formula, space group, functional, volume [Å³/atom]
Mg11Cd4SnTe16, No. 121, HSEsol, 34.0